When InAsSe (space group Pnma) is calculated with HSE06+D3 (remark: relaxed again to a volume 9% smaller than its try's), the ω_max(Γ) in HSE06 without LO-TO splitting is 273 cm⁻¹, the HSE06-calculated scattering efficiency S of the strongest Raman band above 50 cm⁻¹ is 14337.7 10⁻⁹ per cm and steradian, the area of the most intense Raman band as a percentage of the total spectral area (HSE06) is 30 % and the HSE06 differential Raman cross section per unit volume summed over all non-LO lines above 50 cm⁻¹ is 47591.5 10⁻⁹ per cm and steradian. When Ca3Ti2O7 (space group Cmc2_1) is calculated with HSE06 hybrid DFT, the ω_max(Γ) in HSE06 without LO-TO splitting is 821 cm⁻¹, the HSE06 integrated intensity of the strongest infrared band is 2823 km/mol per formula unit, the HSE06 total integrated infrared absorption intensity per unit volume is 127.08 km/mol per Å³ and the fraction of the total IR intensity in the strongest line (HSE06) is 16 %. When Ca2HgO3 (space group R-3m) is calculated with HSE06 hybrid DFT, the ω_max(Γ) in HSE06 without LO-TO splitting is 693 cm⁻¹, the HSE06-calculated scattering efficiency S of the strongest Raman band above 50 cm⁻¹ is 415.1 10⁻⁹ per cm and steradian, the HSE06 differential Raman cross section per unit volume summed over all non-LO lines above 50 cm⁻¹ is 540.4 10⁻⁹ per cm and steradian, the area of the most intense Raman band as a percentage of the total spectral area (HSE06) is 77 % and the position of the strongest Raman peak (HSE06) is 691 cm⁻¹. We ran HSE06 hybrid DFT on KGdO2 (space group R-3m) and found that its ω_max(Γ) in HSE06 without LO-TO splitting is 468 cm⁻¹, its HSE06-calculated scattering efficiency S of the strongest Raman band above 50 cm⁻¹ is 86.1 10⁻⁹ per cm and steradian, its HSE06 differential Raman cross section per unit volume summed over all non-LO lines above 50 cm⁻¹ is 89.7 10⁻⁹ per cm and steradian, its area of the most intense Raman band as a percentage of the total spectral area (HSE06) is 96 % and its position of the strongest Raman peak (HSE06) is 339 cm⁻¹.